First-principles data

At the PBE+U level, V₂CoAg₂O₇ (#113) shows a cell parameter a of 8.541 Å and a lattice constant c of 5.227 Å.